[r2SCAN+rVV10] a free-standing (0001) film of 4 cation layers cut from wurtzite (P63mc) GaN, 2×2 cell, with 3 × (F⁻ added on the positive face and H⁺ added on the negative face) per 35 Å² cell (remark: not checked against measurements): surface stress along the cell's 6.37 Å edge (positive if tensile) = 1.15 N/m, surface stress perpendicular to the cell's 6.37 Å edge (positive if tensile) = 1.13 N/m, magnitude of the shear surface stress along the cell's 6.37 Å edge = 0.01 N/m